Computed values

Crystal & Method & Remark & Mo–C distance in the transition state, breaking bond [angstrom] & ν_imag of the transition state (magnitude, slab frozen) [cm-1] & net Bader charge of the adsorbate at the transition state [e] & Zero-point vibrational energy correction to the forward reaction barrier [eV] \\
\hline
the reaction MoH2Cp2* → MoH2(Cp)* + (Cp)* on Mo(110) & rev-vdW-DF2 & it probably has a faster way to split & 3.00 & 76 & -1.45 & -0.01 \\